DFT results

When the water-solvated [Zn(C4H4O4)(H2O)5] complex (octahedral, singlet, ligand bound by 1 carboxyl O; ligand, in any protonation state: succinate) is calculated with ωB97M-V/SMD//B3LYP-D4 with no outer waters, the IAO partial charge of Zn is 1.56 e, the intrinsic atomic orbital charge on the succinate ligand is -1.62 e, the mean IAO charge of the aqua ligands is 0.01 e and the IAO partial charge of the most positively charged hydrogen atom is 0.433 e.
We ran ωB97M-V/SMD//B3LYP-D4 with no outer waters on aqueous [Zn(C2O4)(H2O)4] (octahedral, singlet, ligand bound by 2 carboxyl O; ligand, in any protonation state: oxalate) and found that its IAO partial charge of Zn is 1.57 e, its intrinsic atomic orbital charge on the oxalate ligand is -1.82 e, its mean IAO charge of the aqua ligands is 0.06 e and its IAO partial charge of the most positively charged hydrogen atom is 0.434 e.
We ran ωB97M-V/SMD//B3LYP-D4 with no outer waters on aqueous [Zn(C6H5O7)(OH)(H2O)]²⁻ (distorted trigonal bipyramidal, singlet, ligand bound by 1 alcohol OH and 2 carboxyl O, protonated at coordinated alcohol O; ligand, in any protonation state: citrate) and found that its IAO partial charge of Zn is 1.55 e, its intrinsic atomic orbital charge on the citrate ligand is -2.76 e, its IAO charge on the hydroxide ligand is -0.83 e, its OH2 ligand group charge from intrinsic atomic orbital analysis is 0.05 e and its IAO partial charge of the most positively charged hydrogen atom is 0.429 e.
We ran ωB97M-V/SMD//B3LYP-D4 with no outer waters on [ZnF3(OH)]²⁻(aq) (tetrahedral, singlet) and found that its IAO partial charge of Zn is 1.57 e, its average intrinsic atomic orbital (IAO) charge per F ligand is -0.90 e, its IAO charge on the hydroxide ligand is -0.86 e and its IAO partial charge of the most positively charged hydrogen atom is 0.366 e.
When the water-solvated [Zn(CH2N5)(OH)(H2O)2] complex (distorted tetrahedral, singlet, ligand bound by 1 ring N; ligand, in any protonation state: 5-aminotetrazolate) is calculated with ωB97M-V/SMD//B3LYP-D4 with no outer waters, the IAO partial charge of Zn is 1.54 e, the intrinsic atomic orbital charge on the 5-aminotetrazolate ligand is -0.81 e, the mean IAO charge of the aqua ligands is 0.04 e, the IAO charge on the hydroxide ligand is -0.82 e and the IAO partial charge of the most positively charged hydrogen atom is 0.441 e.
When aqueous-phase [Zn(NH2OH)(OH)(H2O)4]+ (octahedral, singlet, ligand bound by 1 amine N, protonated at O on N; ligand, in any protonation state: hydroxylamine) is calculated with ωB97M-V/SMD//B3LYP-D4 with no outer waters, the IAO partial charge of Zn is 1.55 e, the IAO fragment charge of the NH2OH ligand is -0.05 e, the mean IAO charge of the aqua ligands is 0.06 e, the IAO charge on the hydroxide ligand is -0.73 e and the IAO partial charge of the most positively charged hydrogen atom is 0.430 e.
When [Zn(C2H3N)(H2O)5]²⁺ dissolved in water (octahedral, singlet, ligand bound by 1 N; ligand, in any protonation state: acetonitrile) is calculated with ωB97M-V/SMD//B3LYP-D4 with no outer waters, the IAO partial charge of Zn is 1.57 e, the intrinsic atomic orbital charge on the acetonitrile ligand is 0.09 e, the mean IAO charge of the aqua ligands is 0.07 e and the IAO partial charge of the most positively charged hydrogen atom is 0.436 e.
When the water-solvated [Zn(C4H5NO4)(H2O)3] complex (octahedral, singlet, ligand bound by 1 amine N and 2 carboxyl O; ligand, in any protonation state: iminodiacetate) is calculated with ωB97M-V/SMD//B3LYP-D4 with no outer waters, the IAO partial charge of Zn is 1.55 e, the intrinsic atomic orbital charge on the iminodiacetate ligand is -1.74 e, the mean IAO charge of the aqua ligands is 0.06 e and the IAO partial charge of the most positively charged hydrogen atom is 0.433 e.